Computed values

- r-BN (R3m, #160), atomically thin sheet, 1 ML: rev-vdW-DF2 cleaving energy 0.35 J m-2
- Sn2AsBr (Pmn2_1, #31), atomically thin sheet, 2-layer slab: rev-vdW-DF2 cleaving energy 0.30 J m-2
- Ta2NiSe5 (Cmcm, #63), atomically thin sheet, 1 ML: PBE+D3(BJ) cleaving energy 0.50 J m-2
- HfZrSe2Te2 (Pm, #6), atomically thin sheet, 2-layer slab: PBE+D3(BJ) cleaving energy 0.50 J m-2
- TaMoSe4 (Cm), sheet, 1 layer: PBE+D3(BJ) cleaving energy 0.61 J m-2
- MoSeTe (Pm, #6), atomically thin sheet, 1 ML: PBE+D3(BJ) cleaving energy 0.55 J m-2
- Sb2SSeTe (R3m, #160), atomically thin sheet, 1 ML: PBE+D3(BJ) cleaving energy 0.41 J m-2
- CrMnP2S6 (C2, #5), atomically thin sheet, 1 ML: rev-vdW-DF2 cleaving energy 0.32 J m-2
- GeBi2Te4 (R-3m, #166), atomically thin sheet, 1 ML: r2SCAN+rVV10 cleaving energy 0.30 J m-2
- orthorhombic SiP2 (Pbam, #55), atomically thin sheet, 2-layer slab: r2SCAN+D3(BJ) cleaving energy 0.34 J m-2
- Ga4Se3S (Cm), sheet, 2 layers: r2SCAN+D3(BJ) cleaving energy 0.27 J m-2
- BiNbC2 (R3m, #160), atomically thin sheet, 1 ML: PET-OMat-S+D3(BJ) (machine-learned potential) cleaving energy 0.57 J m-2